Computed values

When RbCrSbCl6 (C2) is calculated with r2SCAN+U+rVV10, the volume per atom is 30.8 Å^3/atom. When SnSrGe (P6₃/mmc) is calculated with hybrid DFT (HSE06), the theoretical energy band gap is 0.00 eV. We ran DFT (r2SCAN) on ordered Hf₀.₅Zr₁.₅Cu (P4/mmm) and found that its volume per atom is 19.1 Å^3/atom. We ran DFT (r2SCAN) on GaAuHf (F-43m) and found that its electron band mass is 0.45 m_0. We ran r2SCAN+U+rVV10 on Ni₂HgBr₆ (P-31m) and found that its net magnetic moment μ is 0.00 μB/atom. We ran DFT (r2SCAN) on aluminium arsenate (C222₁) and found that its energy spacing of the two uppermost valence bands is 0.26 eV. When VIn₃O₆ (R-3) is calculated with r2SCAN+U, the band-gap shift per unit pressure is 11.2 meV/GPa, the theoretical hydrostatic deformation potential of the gap (dE_g/dlnV) is -1.97 eV, the theoretical direct band gap deformation potential ∂Eg,dir/∂ln V is -2.27 eV, the volume dependence of the magnetic moment, ∂ln m/∂ln V is 0.12 and the K is 176 GPa. We ran DFT (r2SCAN) on Ti₄C₂BiS (P-6m2) (remark: metallic, and in good metals electrons carry most of the heat) and found that its B/G is 1.76, its vl is 6.19 km s⁻¹, its transverse elastic wave velocity vt is 3.52 km s⁻¹, its average sound speed v_avg is 3.91 km s⁻¹, its θ_Debye is 481 K and its minimum phonon thermal conductivity is 1.3 W/mK. We ran DFT (r2SCAN) on CrMoB₂ (I-4m2) and found that its DOS(EF) is 0.30 per eV per atom. We ran DFT (r2SCAN) on CuZrHfGe₄ (Cmcm) and found that its formation energy from the elements is -0.51 eV/atom. We ran DFT (r2SCAN) on Na5CuO2Se (P4/mmm) and found that its electron band mass is 0.61 m_0. We ran r2SCAN+rVV10 on gold diantimonide (Cmcm) and found that its dNN(Au–Sb) is 2.74 angstrom.